Simulation summary

[PET-OMat-S (machine-learned potential)] BaMg6In2 (P4/mmm): average volume per atom = 27 Å3/atom
[DFT (LDA)] WRuNi2 (I-4m2): formation energy from the elements = -0.1 eV per atom
[DFT-r2SCAN] CdZnSSe (P3m1, no. 156): calculated density = 4.987 g/cm^3, average distance from each atom to its closest neighbor = 2.467 angstrom, length of lattice vector a = 4.062 angstrom, c = 20.18 angstrom, ⟨d⟩ from the Zn site to its 4 NNs = 2.452 angstrom
[evGW@r2SCAN] ferroelectric lithium niobate (R3c, no. 161): calculated bandgap = 6.0 eV; vs experiment: optical gap = 3.72 eV (single crystal, undoped)
[DFT-PBEsol] Ba₂LaFeO₆ (Fm-3m, no. 225), cell parameters taken from Ba₂ScFeO₆: net magnetic moment μ = 0.3 μ_B/atom
[DFT-r2SCAN] Sn₄GeSe₅ (I4, no. 79): calculated smallest direct gap = 0.547 eV
[vdW-DF3-opt1] Nb3Ir (Pm-3n), -0.5% biaxial strain in the (001) plane: mean density of states in a window of roughly ±0.2 eV centred on EF = 0.710 states/eV per atom, strain energy = 1.561 meV per atom, average of the two in-plane principal stresses (tension taken as positive) = -2.549 GPa
[B1WC] BeAg₂SnS₄ (I-4, no. 82): calculated bandgap = 2.0 eV